First-principles data

| Crystal | Symmetry | Theory | Remark | Result |
|---|---|---|---|---|
| SrCuBi | P63/mmc, hexagonal | SCAN | - | volume 27 Å³/atom |
| Zr3O | R-3c, rhombohedral | BEEF-vdW | without LO-TO splitting | top optical phonon 424 cm-1 |